Task: estimate the rev-vdW-DF2 result for splitting of surface-bound SiH2OC(CH3)(CHC(CH3)(O)) into acac* and SiH2* on the Co/Si-terminated (100) facet of CoSi (acac: acetylacetonate) (remark: further bonds break past the saddle).
Answer: O-Si distance in the transition state (breaking bond) 2.55 Å, magnitude of the transition state's imaginary frequency (rigid slab) 75 cm-1, net Bader charge on the adsorbate in the transition state -1.23 e and zero-point correction to the forward barrier -0.08 eV

Task: estimate the r2SCAN+rVV10 result for free-standing monolayer 1T-PtSe2 with one Pt vacancy and one adsorbed Na atom (remark: this method missed its lab check; a much deeper state that heals the lattice may be missing).
Answer: binding energy (at its deepest site, against the free atom, positive if bound) 2.58 eV, energy relative to bulk Na (at its deepest site) -1.44 eV and energy relative to an adatom on the pristine sheet (at its deepest site) -0.87 eV